Formula  Symmetry  Case  Method  Remark  Result
Si2ON2  Cmc21  Au on Si's site, with the pure elements as reservoirs  hybrid DFT (HSE06)  not checked against measurements  defect formation energy at the valence band maximum (q = -3) 20.70 eV
fully strained (unrelaxed in-plane) epitaxial Fe layer on Ag(100)  -  3 ML  r2SCAN+rVV10  -  electronic work function (EWF) 3.80 eV; shortest bond from the contact layer to a substrate Ag atom 2.74 Å; q_Bader per atom (first layer) 0.25 e; size of the outermost atomic layer's Hirshfeld spin moment, per atom 3.23 μ_B; top-layer d-band centroid relative to the Fermi energy -1.64 eV
an isolated pair of neutral Na and W atoms  -  lowest electronic state found, head-on collision, by centre-of-mass energy  scalar-relativistic PBE0  not checked against measurements  closest-approach distance at 300 eV 0.740 Å; closest-approach distance at 1000 eV 0.527 Å; closest-approach distance at 3000 eV 0.3621 Å
loss of H⁺ from the neutral complex [MoO2(C4H5O6)(OH)(H2O)] to give [MoO2(C4H4O6)(OH)(H2O)]⁻ in water  -  ligand, in any protonation state: L-tartrate  r2SCAN-D4/SMD//B3LYP-D4 with no outer waters and a literature proton hydration energy  the same calculation in ωB97M-V/SMD missed its lab check; the method's mean absolute error on like measurements is 4.0 log units  acid dissociation constant (pKa) at 25 °C -3.0
Si(100)-(2×1), with one F on each dimer atom  -  etch step (*Si)2(*SiF)Si• + SF6(g) → (*Si)2(*SiF)SiF + SF5(g) (the dangling bond taking F from SF6), 1.18 nm² cell  transition-state theory on r2SCAN+rVV10  this method missed its lab check on barriers; semilocal DFT tends to lower or remove radicals' barriers  common logarithm of the reaction frequency per free site in s⁻¹ at 25 °C, gas supplied at 1 Torr -0.8; common logarithm of the reaction frequency per free site in s⁻¹ at 250 °C, gas supplied at 1 Torr 1.1; common logarithm of the reaction frequency per free site in s⁻¹ at 600 °C, gas supplied at 1 Torr 2.3; lg(k/s⁻¹) at 25 °C, reactant already adsorbed 5.1; lg(k/s⁻¹) at 250 °C, reactant already adsorbed 8.8; lg(k/s⁻¹) at 600 °C, reactant already adsorbed 10.7
clean Mo(110) single-crystal surface  -  ordered monolayer of the carboxylic acid C3H6O2 (R-COOH → RCOO* + ½ H2, R = ethyl), Γ = 3.58 molecules nm⁻², 1/cell  r2SCAN+rVV10 on rev-vdW-DF2 geometries  this kind of calculation missed its lab check; such changes were mostly too negative; a carboxylate has bent over, and binds through its carbon too  work function shift ΔΦ on coating -1.03 eV
bare W(110) versus amorphous SiO2 with 4.1 OH per nm²  -  initial uptake of Hf(NO3)4 after the inhibitor (dimethylamino)trimethylsilane (100 Pa; a full layer wherever it stays), precursor at 10 Pa  transition-state theory on r2SCAN+rVV10 (no better than guessing on published processes)  this method missed its lab check on sticking probabilities; first steps on ideal surfaces, not a film's selectivity; one patch of a glass that a learned potential made; the slab has a lower form; this approach missed its lab check on selectivity; uptake on SiO2 may be too high; uptake on W(110) may be too high  log10 of the W(110)/SiO2 uptake rate ratio at 150 °C 21.2; log10 of the W(110)/SiO2 uptake rate ratio at 250 °C 18.4
amorphous SiO2 with 4.1 OH per nm²  -  (1,3-cyclohexadiene)(p-cymene)ruthenium adsorbed, 1.45 nm² cell, gas at 10 Pa  transition-state theory on ωB97M-V//r2SCAN+rVV10  not checked against measurements; one patch of a glass that a learned potential made; the slab has a lower form  log10 θ_mol,eq (fractional, non-reactive) at 250 °C -2.7